Relaxed structures from a DFT study of the reaction O-SiH2I* + H2O2 → O-SiHI(OH)* + H2O (oxidant's insertion; following O-H* + SiH2I2 → O-SiH2I* + HI; the grafted Si is bonded to one O of the surface) on α-cristobalite SiO2(101) with 4.9 single silanols per nm²

They can include metastable forms, forms that only their symmetry keeps from distorting, and reference structures, such as a clean host or a free molecule. Many lattices were held, and may come from another functional. Learned potentials proposed many of the starting structures, and made any amorphous part.

A slab (17 H, 1 I, 64 O and 33 Si atoms), relaxed in r2SCAN+rVV10 with the first 40 atoms held:
115
Lattice="12.8567 0 0 -2.0524 12.6918 0 0 0 25" pbc="T T F"
H 7.08 2.814 6
H 3.353 5.987 6
H -0.375 9.16 6
H 8.755 12.333 6
H 1.73 0.184 6.474
H 10.859 3.357 6.474
H 7.132 6.53 6.474
H 3.405 9.703 6.474
O 5.86 1.102 7.332
O 2.133 4.275 7.332
O 11.262 7.448 7.332
O 7.535 10.621 7.332
Si 6.589 2.542 7.355
Si 2.862 5.715 7.355
Si -0.866 8.888 7.355
Si 8.264 12.061 7.355
Si 2.254 0.294 7.843
O 9.266 0.518 7.774
Si 11.383 3.467 7.843
O 5.539 3.691 7.774
Si 7.656 6.64 7.843
O 1.812 6.864 7.774
Si 3.929 9.813 7.843
O 10.942 10.037 7.774
O 0 2.816 7.898
O 9.129 5.989 7.898
O 5.402 9.162 7.898
O 1.675 12.335 7.898
Si 5.232 0.017 8.345
O 2.383 1.84 8.29
Si 1.505 3.19 8.345
O 11.512 5.013 8.29
Si 10.634 6.363 8.345
O 7.785 8.186 8.29
Si 6.907 9.536 8.345
O 4.058 11.358 8.29
O 7.806 2.577 8.414
O 4.078 5.75 8.414
O 0.351 8.923 8.414
O 9.48 12.096 8.414
Si 10.774 11.237 8.849
Si 9.109 1.721 8.851
O 10.409 2.678 8.864
Si 5.379 4.892 8.852
O 6.68 5.849 8.865
Si 1.651 8.066 8.856
O 2.954 9.022 8.867
O -0.773 12.186 8.869
O 5.248 0.631 9.842
O 1.536 3.835 9.822
O 10.671 7.017 9.817
O 6.919 10.171 9.827
O 5.193 4.303 10.346
O 10.513 10.659 10.333
O 8.941 1.155 10.353
O 1.465 7.5 10.361
O 0.129 2.128 11.232
O 9.198 5.346 11.197
Si 9.989 6.758 11.249
Si 4.597 0.4 11.301
Si 0.876 3.566 11.264
O 5.451 8.543 11.276
Si 6.259 9.946 11.279
O 1.742 11.683 11.287
O 3.596 1.62 11.641
O -0.167 4.754 11.6
O 8.966 7.959 11.585
O 5.27 11.178 11.609
Si 9.432 1.388 11.88
Si 5.679 4.532 11.876
Si 1.926 7.689 11.904
Si 11.034 10.829 11.853
O -0.358 10.165 11.979
O 10.896 0.763 12.138
O 7.153 3.923 12.124
O 5.792 6.103 12.222
O 3.402 7.093 12.153
O 9.553 2.955 12.25
O 2.01 9.25 12.326
Si 1.148 10.616 12.348
O -1.661 12.385 12.257
O 5.757 0.405 12.432
Si 12.455 1.096 12.375
O 2.036 3.61 12.39
Si 8.696 4.318 12.354
O 11.144 6.758 12.382
Si 4.95 7.471 12.394
O 7.432 9.952 12.393
Si -0.398 5.884 12.74
Si 8.734 9.065 12.748
O 8.365 0.634 12.827
Si 3.362 2.763 12.771
O 4.636 3.757 12.839
O 0.876 6.877 12.833
O 10.016 10.052 12.844
Si 5.072 12.298 12.76
O -0.152 1.777 13.834
O 8.922 5.033 13.804
O 1.252 11.376 13.782
O 5.171 8.092 13.88
H 0.761 1.746 14.159
O 2.993 2.106 14.21
H 9.824 4.976 14.155
O -0.761 5.169 14.158
H 6.09 8.164 14.177
O 8.386 8.319 14.152
O 4.963 11.575 14.195
H -0.375 4.302 14.33
H 8.688 7.407 14.255
H 3.582 1.444 14.599
H 1.01 10.914 14.589
H 3.21 9.906 15.069
Si 4.206 10.915 15.459
H 5.208 10.387 16.4
I 2.979 12.685 16.669

A slab (17 H, 1 I, 64 O and 33 Si atoms), relaxed in r2SCAN+rVV10 with the first 40 atoms held:
115
Lattice="12.8567 0 0 -2.0524 12.6918 0 0 0 25" pbc="T T F"
H 7.08 2.814 6
H 3.353 5.987 6
H -0.375 9.16 6
H 8.755 12.333 6
H 1.73 0.184 6.474
H 10.859 3.357 6.474
H 7.132 6.53 6.474
H 3.405 9.703 6.474
O 5.86 1.102 7.332
O 2.133 4.275 7.332
O 11.262 7.448 7.332
O 7.535 10.621 7.332
Si 6.589 2.542 7.355
Si 2.862 5.715 7.355
Si -0.866 8.888 7.355
Si 8.264 12.061 7.355
Si 2.254 0.294 7.843
O 9.266 0.518 7.774
Si 11.383 3.467 7.843
O 5.539 3.691 7.774
Si 7.656 6.64 7.843
O 1.812 6.864 7.774
Si 3.929 9.813 7.843
O 10.942 10.037 7.774
O 0 2.816 7.898
O 9.129 5.989 7.898
O 5.402 9.162 7.898
O 1.675 12.335 7.898
Si 5.232 0.017 8.345
O 2.383 1.84 8.29
Si 1.505 3.19 8.345
O 11.512 5.013 8.29
Si 10.634 6.363 8.345
O 7.785 8.186 8.29
Si 6.907 9.536 8.345
O 4.058 11.358 8.29
O 7.806 2.577 8.414
O 4.078 5.75 8.414
O 0.351 8.923 8.414
O 9.48 12.096 8.414
Si 9.11 1.723 8.845
O 10.41 2.68 8.864
Si 5.378 4.891 8.853
O 6.679 5.849 8.865
Si 1.65 8.066 8.855
O 2.954 9.02 8.868
Si 10.776 11.237 8.851
O -0.772 12.187 8.868
O 5.265 0.618 9.846
O 1.537 3.834 9.822
O 10.67 7.022 9.814
O 6.902 10.165 9.835
O 8.947 1.148 10.342
O 5.193 4.289 10.341
O 10.531 10.665 10.34
O 1.443 7.502 10.356
O 0.132 2.129 11.235
O 9.169 5.374 11.19
Si 9.98 6.775 11.245
Si 4.607 0.389 11.299
Si 0.878 3.567 11.265
O 5.445 8.548 11.307
Si 6.257 9.949 11.299
O 1.742 11.678 11.297
O 3.599 1.614 11.608
O -0.167 4.751 11.601
O 8.972 7.985 11.583
O 5.278 11.185 11.654
Si 9.44 1.412 11.861
Si 5.678 4.519 11.871
Si 1.918 7.674 11.897
Si 11.046 10.837 11.864
O -0.344 10.18 12.007
O 10.894 0.771 12.131
O 7.153 3.913 12.125
O 3.39 7.059 12.109
O 9.576 2.983 12.202
O 5.788 6.092 12.205
Si 8.694 4.328 12.34
O 2.017 9.231 12.331
O -1.657 12.395 12.268
O 5.746 0.397 12.45
Si 12.45 1.101 12.377
O 2.042 3.607 12.389
O 11.137 6.756 12.377
Si 4.93 7.449 12.391
O 7.433 9.958 12.41
Si 1.171 10.605 12.364
Si 3.363 2.744 12.747
Si -0.408 5.882 12.739
O 8.348 0.699 12.806
O 4.634 3.74 12.834
O 0.868 6.871 12.834
Si 8.742 9.077 12.762
O 10.024 10.062 12.849
Si 5.084 12.33 12.784
O -0.163 1.786 13.838
O 8.926 5.023 13.799
O 1.303 11.344 13.815
O 5.087 8.022 13.898
H 9.832 4.97 14.141
H 0.754 1.767 14.154
O 3.008 2.024 14.167
O -0.779 5.166 14.156
H 5.986 8.151 14.228
O 8.408 8.323 14.163
H 3.433 1.175 14.341
H -0.402 4.296 14.327
H 8.707 7.41 14.259
O 4.983 11.68 14.257
H 1.257 10.791 14.599
Si 5.754 11.307 15.64
I 8.048 12.147 15.689
H 5.824 9.844 15.792
H 5.026 11.931 16.761

A slab (17 H, 1 I, 64 O and 33 Si atoms), relaxed in r2SCAN+rVV10 with the first 40 atoms held:
115
Lattice="12.8567 0 0 -2.0524 12.6918 0 0 0 25" pbc="T T F"
H 7.08 2.814 6
H 3.353 5.987 6
H -0.375 9.16 6
H 8.755 12.333 6
H 1.73 0.184 6.474
H 10.859 3.357 6.474
H 7.132 6.53 6.474
H 3.405 9.703 6.474
O 5.86 1.102 7.332
O 2.133 4.275 7.332
O 11.262 7.448 7.332
O 7.535 10.621 7.332
Si 6.589 2.542 7.355
Si 2.862 5.715 7.355
Si -0.866 8.888 7.355
Si 8.264 12.061 7.355
Si 2.254 0.294 7.843
O 9.266 0.518 7.774
Si 11.383 3.467 7.843
O 5.539 3.691 7.774
Si 7.656 6.64 7.843
O 1.812 6.864 7.774
Si 3.929 9.813 7.843
O 10.942 10.037 7.774
O 0 2.816 7.898
O 9.129 5.989 7.898
O 5.402 9.162 7.898
O 1.675 12.335 7.898
Si 5.232 0.017 8.345
O 2.383 1.84 8.29
Si 1.505 3.19 8.345
O 11.512 5.013 8.29
Si 10.634 6.363 8.345
O 7.785 8.186 8.29
Si 6.907 9.536 8.345
O 4.058 11.358 8.29
O 7.806 2.577 8.414
O 4.078 5.75 8.414
O 0.351 8.923 8.414
O 9.48 12.096 8.414
Si 10.774 11.237 8.849
Si 9.109 1.722 8.85
O 10.41 2.678 8.865
Si 5.379 4.892 8.853
O 6.68 5.849 8.866
Si 1.651 8.065 8.856
O 2.954 9.022 8.867
O -0.772 12.186 8.869
O 5.246 0.631 9.842
O 1.536 3.834 9.822
O 10.672 7.017 9.817
O 6.918 10.17 9.828
O 5.192 4.303 10.346
O 10.516 10.66 10.334
O 8.942 1.154 10.352
O 1.464 7.499 10.36
O 0.13 2.125 11.231
O 9.198 5.345 11.195
Si 9.989 6.757 11.249
Si 4.598 0.399 11.301
Si 0.877 3.563 11.264
O 5.452 8.541 11.28
Si 6.26 9.944 11.282
O 1.748 11.68 11.29
O 3.594 1.616 11.646
O -0.168 4.749 11.601
O 8.968 7.958 11.586
O 5.272 11.176 11.614
Si 9.434 1.388 11.879
Si 5.679 4.53 11.876
Si 1.927 7.685 11.904
Si 11.037 10.829 11.855
O -0.354 10.166 11.982
O 10.897 0.763 12.139
O 7.154 3.92 12.121
O 9.556 2.955 12.248
O 5.793 6.1 12.223
O 3.402 7.087 12.153
O 2.011 9.245 12.327
O -1.66 12.384 12.263
O 5.762 0.411 12.428
Si 12.456 1.096 12.375
O 2.036 3.607 12.39
Si 8.696 4.317 12.351
O 11.145 6.755 12.383
Si 4.95 7.468 12.397
O 7.435 9.951 12.393
Si 1.153 10.612 12.35
Si -0.398 5.88 12.74
Si 8.737 9.064 12.748
O 8.368 0.634 12.827
Si 3.362 2.761 12.773
O 4.638 3.752 12.839
O 0.877 6.871 12.832
O 10.018 10.051 12.844
Si 5.074 12.301 12.761
O -0.151 1.779 13.834
O 8.922 5.032 13.802
O 1.259 11.371 13.785
O 5.164 8.083 13.885
H 9.825 4.977 14.149
H 0.763 1.752 14.157
O 2.99 2.107 14.213
O -0.759 5.166 14.16
H 6.082 8.162 14.184
O 8.39 8.321 14.155
O 4.957 11.585 14.198
H -0.38 4.295 14.327
H 8.687 7.407 14.255
H 3.574 1.439 14.599
H 1.004 10.908 14.587
H 3.226 9.955 15.169
Si 4.225 10.981 15.503
H 5.245 10.495 16.447
I 5.067 0.103 16.662

A slab (17 H, 1 I, 65 O and 33 Si atoms), relaxed in r2SCAN+rVV10 with the first 40 atoms held:
116
Lattice="12.8567 0 0 -2.0524 12.6918 0 0 0 25" pbc="T T F"
H 7.08 2.814 6
H 3.353 5.987 6
H -0.375 9.16 6
H 8.755 12.333 6
H 1.73 0.184 6.474
H 10.859 3.357 6.474
H 7.132 6.53 6.474
H 3.405 9.703 6.474
O 5.86 1.102 7.332
O 2.133 4.275 7.332
O 11.262 7.448 7.332
O 7.535 10.621 7.332
Si 6.589 2.542 7.355
Si 2.862 5.715 7.355
Si -0.866 8.888 7.355
Si 8.264 12.061 7.355
Si 2.254 0.294 7.843
O 9.266 0.518 7.774
Si 11.383 3.467 7.843
O 5.539 3.691 7.774
Si 7.656 6.64 7.843
O 1.812 6.864 7.774
Si 3.929 9.813 7.843
O 10.942 10.037 7.774
O 0 2.816 7.898
O 9.129 5.989 7.898
O 5.402 9.162 7.898
O 1.675 12.335 7.898
Si 5.232 0.017 8.345
O 2.383 1.84 8.29
Si 1.505 3.19 8.345
O 11.512 5.013 8.29
Si 10.634 6.363 8.345
O 7.785 8.186 8.29
Si 6.907 9.536 8.345
O 4.058 11.358 8.29
O 7.806 2.577 8.414
O 4.078 5.75 8.414
O 0.351 8.923 8.414
O 9.48 12.096 8.414
Si 9.11 1.722 8.847
O 10.409 2.68 8.864
Si 5.379 4.893 8.853
O 6.679 5.851 8.865
Si 1.649 8.065 8.851
O 2.955 9.018 8.869
Si 10.776 11.237 8.852
O -0.773 12.187 8.867
O 5.249 0.617 9.849
O 1.541 3.841 9.818
O 10.675 7.023 9.814
O 6.909 10.163 9.834
O 8.95 1.15 10.346
O 1.441 7.476 10.342
O 10.527 10.665 10.341
O 5.199 4.318 10.354
O 0.154 2.121 11.226
O 9.185 5.366 11.189
Si 9.992 6.768 11.246
Si 4.606 0.391 11.314
Si 0.888 3.564 11.262
O 5.453 8.553 11.319
Si 6.271 9.954 11.297
O 1.746 11.681 11.323
O 3.611 1.621 11.645
O -0.167 4.741 11.6
O 8.978 7.974 11.586
O 5.29 11.188 11.643
Si 9.458 1.406 11.863
Si 5.689 4.531 11.885
Si 1.917 7.661 11.877
Si 11.063 10.831 11.861
O -0.329 10.172 11.976
O 10.915 0.771 12.125
O 7.164 3.924 12.127
O 3.393 7.04 12.096
O 9.583 2.977 12.213
Si 8.709 4.327 12.344
O 5.802 6.104 12.253
O 2.049 9.218 12.283
O -1.64 12.388 12.268
O 5.773 0.413 12.442
Si 12.474 1.096 12.373
O 2.052 3.618 12.382
O 11.147 6.75 12.379
Si 4.922 7.449 12.381
O 7.449 9.96 12.403
Si 1.181 10.584 12.381
Si -0.4 5.872 12.739
O 8.384 0.68 12.819
Si 3.37 2.763 12.772
O 4.647 3.756 12.848
O 0.878 6.862 12.827
Si 8.755 9.075 12.755
O 10.038 10.055 12.847
Si 5.102 12.334 12.772
O -0.145 1.793 13.827
O 8.941 5.025 13.801
O 5.041 8.06 13.899
O 1.279 11.198 13.871
H 9.846 4.973 14.144
H 0.759 1.738 14.174
O 2.988 2.106 14.207
O -0.764 5.155 14.156
H 5.944 8.149 14.238
O 8.396 8.329 14.157
O 5.041 11.651 14.23
H -0.392 4.279 14.317
H 8.73 7.431 14.279
H 1.807 10.679 14.504
H 3.565 1.434 14.595
H 3.743 9.144 14.828
O 3.336 9.894 15.306
Si 4.383 11.114 15.596
H 5.463 10.716 16.51
I 5.135 0.201 16.654

A slab (17 H, 1 I, 65 O and 33 Si atoms), relaxed in r2SCAN+rVV10 with the first 40 atoms held:
116
Lattice="12.8567 0 0 -2.0524 12.6918 0 0 0 25" pbc="T T F"
H 7.08 2.814 6
H 3.353 5.987 6
H -0.375 9.16 6
H 8.755 12.333 6
H 1.73 0.184 6.474
H 10.859 3.357 6.474
H 7.132 6.53 6.474
H 3.405 9.703 6.474
O 5.86 1.102 7.332
O 2.133 4.275 7.332
O 11.262 7.448 7.332
O 7.535 10.621 7.332
Si 6.589 2.542 7.355
Si 2.862 5.715 7.355
Si -0.866 8.888 7.355
Si 8.264 12.061 7.355
Si 2.254 0.294 7.843
O 9.266 0.518 7.774
Si 11.383 3.467 7.843
O 5.539 3.691 7.774
Si 7.656 6.64 7.843
O 1.812 6.864 7.774
Si 3.929 9.813 7.843
O 10.942 10.037 7.774
O 0 2.816 7.898
O 9.129 5.989 7.898
O 5.402 9.162 7.898
O 1.675 12.335 7.898
Si 5.232 0.017 8.345
O 2.383 1.84 8.29
Si 1.505 3.19 8.345
O 11.512 5.013 8.29
Si 10.634 6.363 8.345
O 7.785 8.186 8.29
Si 6.907 9.536 8.345
O 4.058 11.358 8.29
O 7.806 2.577 8.414
O 4.078 5.75 8.414
O 0.351 8.923 8.414
O 9.48 12.096 8.414
Si 10.776 11.239 8.846
Si 9.111 1.722 8.85
O 10.411 2.679 8.864
Si 5.379 4.891 8.856
O 6.679 5.85 8.864
Si 1.649 8.062 8.851
O 2.95 9.024 8.87
O -0.769 12.184 8.871
O 5.207 0.616 9.842
O 1.564 3.855 9.811
O 10.693 7.019 9.814
O 6.888 10.18 9.834
O 1.451 7.46 10.337
O 10.523 10.662 10.332
O 8.965 1.153 10.355
O 5.21 4.301 10.352
O 0.279 2.083 11.22
O 9.266 5.312 11.191
Si 4.671 0.441 11.35
Si 0.95 3.556 11.266
Si 10.041 6.731 11.254
O 5.52 8.517 11.317
Si 6.308 9.928 11.323
O 1.877 11.7 11.523
O -0.146 4.691 11.618
O 9.013 7.92 11.608
O 3.642 1.625 11.711
Si 11.101 10.803 11.832
O 5.303 11.114 11.776
Si 9.534 1.37 11.859
Si 5.739 4.517 11.872
Si 1.975 7.608 11.862
O -0.281 10.137 11.885
O 3.455 7 12.034
O 11.013 0.763 12.053
O 7.213 3.89 12.078
O 5.873 6.085 12.227
O 5.939 0.552 12.34
O 9.625 2.932 12.255
Si 8.75 4.286 12.342
O 2.079 9.169 12.28
O -1.567 12.346 12.272
Si 12.563 1.07 12.356
O 2.113 3.652 12.381
O 11.209 6.734 12.374
Si 4.976 7.42 12.385
O 7.53 9.942 12.382
Si 1.207 10.515 12.375
Si -0.352 5.839 12.744
O 8.541 0.565 12.836
Si 3.416 2.795 12.821
O 0.943 6.81 12.822
Si 8.815 9.041 12.761
O 10.117 10.009 12.84
Si 5.158 12.356 12.8
O 4.71 3.762 12.863
O -0.079 1.756 13.817
O 8.951 5.009 13.794
O 5.04 8.006 13.892
O 1.166 11.021 13.943
H 0.83 1.756 14.158
H 9.845 4.945 14.162
O -0.723 5.153 14.174
O 8.496 8.323 14.182
O 3.021 2.18 14.263
H 8.711 7.384 14.255
H 5.908 8.201 14.265
O 4.857 11.861 14.319
H -0.333 4.292 14.365
H 0.739 10.42 14.562
H 3.644 1.575 14.717
H 2.071 12.139 14.808
O 4.6 0.166 15.287
Si 4.143 12.639 15.564
I 7.081 2.203 15.829
H 4.398 11.851 16.777

A slab (17 H, 1 I, 65 O and 33 Si atoms), relaxed in r2SCAN+rVV10 with the first 40 atoms held:
116
Lattice="12.8567 0 0 -2.0524 12.6918 0 0 0 25" pbc="T T F"
H 7.08 2.814 6
H 3.353 5.987 6
H -0.375 9.16 6
H 8.755 12.333 6
H 1.73 0.184 6.474
H 10.859 3.357 6.474
H 7.132 6.53 6.474
H 3.405 9.703 6.474
O 5.86 1.102 7.332
O 2.133 4.275 7.332
O 11.262 7.448 7.332
O 7.535 10.621 7.332
Si 6.589 2.542 7.355
Si 2.862 5.715 7.355
Si -0.866 8.888 7.355
Si 8.264 12.061 7.355
Si 2.254 0.294 7.843
O 9.266 0.518 7.774
Si 11.383 3.467 7.843
O 5.539 3.691 7.774
Si 7.656 6.64 7.843
O 1.812 6.864 7.774
Si 3.929 9.813 7.843
O 10.942 10.037 7.774
O 0 2.816 7.898
O 9.129 5.989 7.898
O 5.402 9.162 7.898
O 1.675 12.335 7.898
Si 5.232 0.017 8.345
O 2.383 1.84 8.29
Si 1.505 3.19 8.345
O 11.512 5.013 8.29
Si 10.634 6.363 8.345
O 7.785 8.186 8.29
Si 6.907 9.536 8.345
O 4.058 11.358 8.29
O 7.806 2.577 8.414
O 4.078 5.75 8.414
O 0.351 8.923 8.414
O 9.48 12.096 8.414
Si 9.108 1.721 8.849
Si 10.774 11.239 8.849
O 10.41 2.676 8.864
Si 5.379 4.891 8.853
O 6.68 5.849 8.865
Si 1.65 8.066 8.859
O 2.955 9.021 8.867
O -0.771 12.186 8.869
O 5.27 0.63 9.837
O 1.543 3.818 9.832
O 10.673 7.015 9.817
O 6.911 10.165 9.832
O 8.93 1.149 10.347
O 5.195 4.296 10.344
O 10.509 10.681 10.34
O 1.453 7.52 10.368
O 0.126 2.101 11.226
O 9.211 5.332 11.198
Si 4.615 0.381 11.285
Si 0.886 3.533 11.273
Si 10 6.745 11.253
O 5.48 8.522 11.301
Si 6.275 9.932 11.296
O 1.762 11.661 11.275
O 3.591 1.589 11.605
O -0.147 4.724 11.622
O 8.98 7.944 11.6
O 5.28 11.155 11.648
Si 9.433 1.375 11.869
Si 5.691 4.515 11.873
Si 1.93 7.682 11.912
O -0.341 10.176 11.947
Si 11.044 10.828 11.857
O 10.893 0.727 12.105
O 7.165 3.904 12.112
O 3.406 7.074 12.114
O 9.572 2.94 12.243
O 5.792 6.08 12.235
Si 1.162 10.599 12.343
O -1.643 12.38 12.299
O 5.762 0.394 12.424
Si 12.44 1.08 12.369
O 2.036 3.53 12.413
Si 8.708 4.301 12.351
O 11.163 6.739 12.377
Si 4.949 7.45 12.405
O 2.017 9.238 12.364
O 7.46 9.947 12.395
O 8.371 0.633 12.826
Si 3.391 2.715 12.757
O 4.65 3.721 12.831
Si -0.385 5.866 12.75
O 0.891 6.855 12.837
Si 8.755 9.055 12.761
O 10.039 10.041 12.846
Si 5.08 12.294 12.778
O -0.217 1.785 13.827
O 8.925 5.009 13.805
O 1.239 11.267 13.84
O 5.103 8.046 13.9
H 0.92 12.175 13.932
H 0.662 1.721 14.221
O 3.109 1.962 14.177
H 9.824 4.957 14.162
O -0.758 5.156 14.168
H 5.995 8.208 14.23
O 8.418 8.324 14.172
O 4.943 11.595 14.224
H -0.397 4.277 14.331
H 8.701 7.408 14.279
H 3.854 1.872 14.797
H 2.315 10.952 15.242
Si 4.357 11.737 15.728
O 2.984 10.937 15.953
I 6.083 1.49 16.115
H 5.345 11.292 16.714

A slab (17 H, 1 I, 65 O and 33 Si atoms), relaxed in r2SCAN+rVV10 with the first 40 atoms held:
116
Lattice="12.8567 0 0 -2.0524 12.6918 0 0 0 25" pbc="T T F"
H 7.08 2.814 6
H 3.353 5.987 6
H -0.375 9.16 6
H 8.755 12.333 6
H 1.73 0.184 6.474
H 10.859 3.357 6.474
H 7.132 6.53 6.474
H 3.405 9.703 6.474
O 5.86 1.102 7.332
O 2.133 4.275 7.332
O 11.262 7.448 7.332
O 7.535 10.621 7.332
Si 6.589 2.542 7.355
Si 2.862 5.715 7.355
Si -0.866 8.888 7.355
Si 8.264 12.061 7.355
Si 2.254 0.294 7.843
O 9.266 0.518 7.774
Si 11.383 3.467 7.843
O 5.539 3.691 7.774
Si 7.656 6.64 7.843
O 1.812 6.864 7.774
Si 3.929 9.813 7.843
O 10.942 10.037 7.774
O 0 2.816 7.898
O 9.129 5.989 7.898
O 5.402 9.162 7.898
O 1.675 12.335 7.898
Si 5.232 0.017 8.345
O 2.383 1.84 8.29
Si 1.505 3.19 8.345
O 11.512 5.013 8.29
Si 10.634 6.363 8.345
O 7.785 8.186 8.29
Si 6.907 9.536 8.345
O 4.058 11.358 8.29
O 7.806 2.577 8.414
O 4.078 5.75 8.414
O 0.351 8.923 8.414
O 9.48 12.096 8.414
Si 9.111 1.722 8.846
O 10.409 2.68 8.864
Si 5.379 4.893 8.853
O 6.679 5.851 8.866
Si 1.649 8.065 8.851
O 2.955 9.019 8.869
Si 10.776 11.237 8.852
O -0.773 12.188 8.868
O 5.251 0.618 9.848
O 1.539 3.839 9.82
O 10.672 7.023 9.815
O 6.906 10.165 9.833
O 8.952 1.144 10.343
O 1.444 7.476 10.343
O 10.528 10.663 10.34
O 5.2 4.317 10.354
O 0.145 2.127 11.231
O 9.18 5.371 11.195
Si 9.989 6.773 11.248
Si 4.605 0.393 11.312
Si 0.885 3.568 11.264
O 5.455 8.554 11.321
Si 6.269 9.957 11.297
O 1.745 11.682 11.32
O 3.61 1.623 11.641
O -0.165 4.749 11.602
O 8.978 7.981 11.587
O 5.286 11.189 11.646
Si 9.458 1.405 11.859
Si 5.689 4.53 11.885
Si 1.919 7.664 11.877
Si 11.065 10.833 11.858
O -0.328 10.173 11.977
O 10.913 0.767 12.13
O 7.163 3.922 12.13
O 3.394 7.043 12.1
O 9.584 2.977 12.198
O 5.801 6.103 12.25
Si 8.709 4.324 12.345
O 2.052 9.222 12.281
O -1.637 12.391 12.26
O 5.77 0.415 12.442
Si 12.472 1.097 12.375
O 2.05 3.617 12.385
O 11.145 6.756 12.38
Si 4.924 7.449 12.381
O 7.449 9.969 12.4
Si 1.182 10.586 12.379
Si -0.4 5.881 12.739
O 8.382 0.684 12.817
Si 3.369 2.762 12.771
O 4.645 3.756 12.846
O 0.878 6.869 12.828
Si 8.754 9.084 12.754
O 10.039 10.062 12.847
Si 5.1 12.338 12.773
O -0.145 1.782 13.833
O 8.945 5.007 13.806
O 5.047 8.059 13.901
O 1.283 11.2 13.87
H 9.853 4.96 14.142
H 0.76 1.728 14.176
O 2.993 2.099 14.206
O -0.769 5.17 14.158
H 5.952 8.149 14.236
O 8.387 8.346 14.158
O 5.041 11.66 14.234
H -0.367 4.313 14.347
H 8.753 7.466 14.309
H 1.816 10.682 14.498
H 3.563 1.414 14.58
H 3.751 9.144 14.82
O 3.341 9.892 15.299
Si 4.384 11.114 15.597
H 5.463 10.717 16.511
I 5.128 0.191 16.661

A slab (17 H, 1 I, 65 O and 33 Si atoms), relaxed in r2SCAN+rVV10 with the first 40 atoms held:
116
Lattice="12.8567 0 0 -2.0524 12.6918 0 0 0 25" pbc="T T F"
H 7.08 2.814 6
H 3.353 5.987 6
H -0.375 9.16 6
H 8.755 12.333 6
H 1.73 0.184 6.474
H 10.859 3.357 6.474
H 7.132 6.53 6.474
H 3.405 9.703 6.474
O 5.86 1.102 7.332
O 2.133 4.275 7.332
O 11.262 7.448 7.332
O 7.535 10.621 7.332
Si 6.589 2.542 7.355
Si 2.862 5.715 7.355
Si -0.866 8.888 7.355
Si 8.264 12.061 7.355
Si 2.254 0.294 7.843
O 9.266 0.518 7.774
Si 11.383 3.467 7.843
O 5.539 3.691 7.774
Si 7.656 6.64 7.843
O 1.812 6.864 7.774
Si 3.929 9.813 7.843
O 10.942 10.037 7.774
O 0 2.816 7.898
O 9.129 5.989 7.898
O 5.402 9.162 7.898
O 1.675 12.335 7.898
Si 5.232 0.017 8.345
O 2.383 1.84 8.29
Si 1.505 3.19 8.345
O 11.512 5.013 8.29
Si 10.634 6.363 8.345
O 7.785 8.186 8.29
Si 6.907 9.536 8.345
O 4.058 11.358 8.29
O 7.806 2.577 8.414
O 4.078 5.75 8.414
O 0.351 8.923 8.414
O 9.48 12.096 8.414
Si 9.111 1.724 8.846
Si 1.643 8.063 8.849
Si 10.779 11.239 8.848
O 10.41 2.68 8.863
Si 5.378 4.892 8.858
O 6.679 5.85 8.865
O 2.955 9.013 8.871
O -0.771 12.189 8.868
O 5.286 0.614 9.849
O 1.553 3.838 9.819
O 10.669 7.027 9.815
O 6.905 10.127 9.85
O 8.957 1.153 10.346
O 1.363 7.487 10.329
O 10.552 10.667 10.341
O 5.201 4.312 10.357
O 0.18 2.095 11.209
O 9.223 5.342 11.192
Si 4.66 0.349 11.312
Si 0.912 3.538 11.262
Si 10.024 6.745 11.26
Si 6.315 9.916 11.337
O 1.839 11.616 11.291
O 5.531 8.512 11.44
O 3.623 1.541 11.645
O -0.15 4.698 11.62
O 9.006 7.936 11.652
O 5.328 11.146 11.687
Si 1.937 7.603 11.836
Si -1.733 10.834 11.846
Si 9.478 1.397 11.86
Si 5.696 4.505 11.892
O 3.407 6.952 11.857
O -0.271 10.169 11.954
O 10.937 0.753 12.101
O 7.182 3.904 12.102
O 9.605 2.963 12.231
Si 8.72 4.31 12.343
O 5.784 6.059 12.309
O 2.074 9.15 12.3
Si 1.253 10.537 12.343
O -1.596 12.386 12.268
Si 12.492 1.083 12.36
O 2.083 3.569 12.377
O 11.198 6.733 12.371
Si 4.864 7.39 12.415
O 7.535 9.98 12.405
O 5.804 0.366 12.462
Si -0.364 5.84 12.749
O 8.405 0.67 12.813
Si 3.392 2.698 12.758
O 4.675 3.674 12.838
O 0.933 6.803 12.827
Si 8.835 9.091 12.768
O 10.126 10.05 12.847
Si 5.141 12.303 12.803
O -0.135 1.783 13.817
O 8.929 5.022 13.797
O 1.382 11.244 13.808
O 4.662 7.889 13.922
H 0.777 1.757 14.145
O 3.013 2.008 14.187
H 9.829 4.977 14.154
O -0.743 5.141 14.171
O 8.56 8.421 14.237
H -0.397 4.255 14.33
H 8.623 7.458 14.3
O 5.072 11.655 14.286
H 3.457 1.18 14.401
H 5.28 8.459 14.422
H 1.439 10.665 14.573
H 7.183 9.194 15.061
O 6.292 9.506 15.327
Si 5.966 11.092 15.52
I 8.084 12.292 15.73
H 5.166 11.263 16.737
